Computed values

ordered K₀.₅Na₀.₅TlCl₄ [I4̄] was studied in PBEsol0 (remark: doubtful: it includes the strain energy of another functional's geometry), where its ΔE_mix vs. I41/a KTlCl₄ and I41/a NaTlCl₄ equals 5.347 meV/atom.